Simulation summary

| crystal | system | functional | remark | EB(Hf 4f7/2) (adsorbate-free surface E_vac = 0, calibrated to one experimental line) [eV] |
|---|---|---|---|---|
| OH-terminated m-HfO2(-111) (terminal OH: 2.3 nm⁻², bridging OH: 2.3 nm⁻²) | surface Hf atom (bonded to 6 O, and to N of the adsorbate; 1.5 Å below the adsorbate-free surface's top heavy atom; one of 2 alike) beside intact adsorbed Mo(NtBu)2(NMe2)2, coverage 0.57 per nm² | PBEsol ΔSCF on r2SCAN+rVV10 geometries | its lab check passed, but had no case like this; its calibration, in a metal, may not carry over; less sure for a transition metal in a compound | 20.91 |